{"compound": "monoclinic hafnium oxide", "space_group": "P21/c", "system": "Mg–H defect pair (Mg_Hf–H_i), total magnetization (μB): 1 for q = 0, 0 for q = -1", "method": "r2SCAN", "remark": "one charge is never the lowest (negative U); such energies were too low in their lab check", "classical (Franck-Condon) emission energy for radiative electron capture at charge 0 [eV]": 3.24}